Formula	Symmetry	System	Method	Remark	Formation energy [eV per atom]
hexagonal Mg3Ba	P6_3/mmc	-	optPBE-vdW	doubtful: it includes the strain energy of another functional's geometry	0.0
monoclinic Al8Cd2Sb2AsP5Se2	Pm	-	PET-OMAD-S (machine-learned potential)	-	-0.4
tetragonal TaZrAlO6	P4_2nm	-	DFT-LDA	doubtful: it includes the strain energy of another functional's geometry	-3.5
tetragonal NiTiGe2	P4/nmm	-	r2SCAN-L	doubtful: it includes the strain energy of another functional's geometry	-0.4
orthorhombic ordered W0.75Mo0.25N	Pmn2_1	-	PET-OMat-S (machine-learned potential)	-	-0.3
monoclinic AgFrF5	C2/m	-	GGA-PBEsol	-	-1.5
ZrSe5	Cmcm	sheet, 1 layer	rev-vdW-DF2	-	-0.6
rhombohedral GaZn2CuY4	R-3m	-	MACE-MPA-0 (machine-learned potential)	-	-0.4
monoclinic Bi3Ba2Li8Sb	Pm	-	GGA-PBEsol	-	-0.7
hexagonal Bi2SnZr6	P-62m	-	SOGGA	doubtful: it includes the strain energy of another functional's geometry	-0.5
tetragonal PtRh2Ir	P4/mmm	-	HSE06 hybrid DFT	doubtful: it includes the strain energy of another functional's geometry	0.0
Zr2SeTe3	P-3m1	sheet, 1 layer	MS-B86bl	doubtful: it includes the strain energy of another functional's geometry	-1.0
tetragonal Zn4Ag4Li	I4/mmm	-	r2SCAN meta-GGA	-	-0.1
orthorhombic SnIn	Pmmn	-	OFR2	doubtful: it includes the strain energy of another functional's geometry	0.1
rhombohedral Cu4C4N4Se3S	R3m	-	r2SCAN meta-GGA	-	0.2
tetragonal VMo2O6	P4_2/mnm	-	BEEF-vdW	doubtful: it includes the strain energy of another functional's geometry	-2.1